Computed values

Within r²SCAN, C11b MoSi2 with S substituted on Si sites at the (112)[1-10] symmetric tilt grain boundary (most stable site, one solute atom per 0.82 nm²) is found to have a nearest Si neighbour distance from the S solute of 2.12 Å, a nearest Mo neighbour distance from the S solute of 2.47 Å, a Q_Bader(S solute) of -1.28 e and a sulfur solute atomic volume from Voronoi analysis of 14.3 Å³.